First-principles data

formula & symmetry & method & remark & result & experimental value \\
\hline
WNd₂O₆ & P2₁2₁2₁ & r2SCAN shifted to the HSE06 gap & - & n_a(589 nm) 2.15; refractive index for 589 nm light polarised parallel to the b-axis 2.11; refractive index along the c axis at 589 nm 2.12 & - \\
Ba8N2S & C2/m & r2SCAN+rVV10 & - & mean atoms-in-molecules (AIM) charge on Ba 0.66 e; mean atoms-in-molecules (AIM) charge on N -1.87 e; mean atoms-in-molecules (AIM) charge on S -1.51 e & - \\
Cu₂SrF₈ & I4̄ & DFT (r2SCAN) & - & V_zz at the Cu nucleus -22.8 ×10²¹ V/m²; asymmetry parameter η of the Cu EFG tensor 0.02; size of the Cu NMR quadrupolar coupling C_Q 121 MHz; highest ν_NQR(Cu) 60.6 MHz & - \\
MgAu10 & C2/m & DFT (r2SCAN) & - & distance between the nearest magnesium and gold atoms 2.86 Å; nearest-neighbour Au–Au distance 2.87 Å & - \\
Cu5Si & Amm2 & DFT (r2SCAN) & metallic, and in good metals electrons carry most of the heat & bulk/shear modulus ratio 3.43; P-wave velocity V_P 5.22 km s⁻¹; v_t 2.39 km s⁻¹; Debye velocity 2.69 km s⁻¹; θ_D 354 K; minimum lattice thermal conductivity κ_min 1.1 W/(m K) & - \\
MgCa₁₂Sr₃ & P4/mmm & DFT (r2SCAN) & - & unscreened Drude plasma energy 2.97 eV; smallest principal Drude plasma energy ħω_p 2.57 eV; lowest plasmon energy 4.14 eV; spectral width of the transmission window above the plasmon 0.00 eV; −ε′/ε″ (633 nm) 2.2; solar absorptance of an opaque sample 25 % & - \\
FeMnNa₂F₇ & Imma & r2SCAN+U & - & atomic volume 13.3 Å³/atom & - \\
RbGe₃P₃ & Pmc2₁ & r2SCAN+rVV10 & - & electron effective mass m* 0.49 m₀ & - \\
Ga₅Zn₂ & R3̄m & DFT (r2SCAN) & - & intraband plasma frequency 9.10 eV; Fermi velocity v_F (rms) 13.0 ×10⁵ m/s; bulk resistivity × electron mean free path 8.01 ×10⁻¹⁶ Ω m²; ħω_p,min 9.08 eV; maximum plasma energy ħω_p 9.13 eV; resistivity–mean free path product along the best axis 8.01 ×10⁻¹⁶ Ω m² & - \\
PtMnTeO₆ & P3̄1c & r2SCAN+U & - & mean Bader basin volume V_Bader of Mn 10.3 Å3; mean Bader basin volume V_Bader of Pt 12.5 Å3; mean Bader basin volume V_Bader of Te 8.8 Å3; mean Bader basin volume V_Bader of O 12.5 Å3 & - \\
M2-phase VO₂ & - & r2SCAN+U & - & Curie temperature 74 K; mean-field transition temperature T_MF 111 K; Curie–Weiss θ 111 K; total magnon bandwidth W_mag 108 meV; spin-wave exchange stiffness D 65 meV Å²; A_exch 0.87 pJ/m & VO2 (P42/mnm): Curie-Weiss temperature = -629 K (fit above the metal-insulator transition) \\
IrMoNbZr & F4̄3m & DFT (r2SCAN) & - & volume-normalized absorption cross section of a small nanosphere in water (400–700 nm) 7.3 μm²/μm³; volume-normalized absorption cross section of a small nanosphere in water (700–1350 nm) 3.0 μm²/μm³ & - \\
Zn₄MgGe & F4̄3m & DFT (r2SCAN) & - & rigidity modulus 11.5 GPa; elastic modulus 32.7 GPa; transverse contraction ratio 0.43; mass per unit volume 6.09 g cm⁻³; bulk modulus of elasticity 75.1 GPa; elastic anisotropy index Aᵁ 0.33 & - \\
KAcSe4 & P4/nbm & r2SCAN+rVV10 & - & E_form -1.42 eV atom⁻¹ & - \\
LaCuON & P4/nmm & DFT (r2SCAN) & - & distance between the nearest copper and nitrogen atoms 2.06 Å; distance between the nearest lanthanum and oxygen atoms 2.34 Å & - \\
HgCsF₅ & Imma & hybrid DFT (HSE06) & - & calculated E_g 0.81 eV & - \\